{"formula": "a-InGaZnO₄ (low density, 5.24 g/cc)", "case": "O atom (bonded to 2 In and 1 Zn at 1.97 to 2.16 Å), quenched structure 2, no defects", "xc": "LAK on r2SCAN geometries", "remark": "such values missed their lab check; a learned potential made the glass", "¹⁷O C_Q [MHz]": -5.64}